Formula & Symmetry & Case & Functional & Remark & Result \\
\hline
Au$_{4}$PbSiSb$_{4}$ & No. 38 & - & GGA-PBE & doubtful & D(E) averaged from about 0.2 eV below to about 0.2 eV above E$_{F}$ 0.498 states/eV per atom \\
MgAl$_{2}$CGe & No. 156 & uniaxial [0001] strain of -1.2% & DFT-LDA & - & D(E) averaged from about 0.2 eV below to about 0.2 eV above E$_{F}$ 0.173 states/eV per atom; energy difference ΔE with respect to the unstrained lattice 0.549 meV per atom; uniaxial stress (tension positive) -1.212 GPa \\
Fe3Co2Ni & P4/mmm & -1% biaxial strain in the (100) plane & GGA-PBE & doubtful & D(E) averaged from about 0.2 eV below to about 0.2 eV above E$_{F}$ 1.024 states/eV per atom; electron spin polarization in an energy window around E$_{F}$ -72.00 %; energy difference ΔE with respect to the unstrained lattice 0.525 meV per atom \\
MoTiAgAl6 & P2 & at 7.5 GPa & GGA-PBEsol & - & D(E) averaged from about 0.2 eV below to about 0.2 eV above E$_{F}$ 0.677 states/eV per atom \\